Compound & Space group & Theory & Average DOS within approximately ±0.2 eV of the Fermi level [states/eV per atom] & Mean carrier speed at the Fermi energy [10⁵ m/s] \\
\hline
Cu$_3$Nb & Fm$\bar{3}$m, cubic & WC & 0.385 & 3.994 \\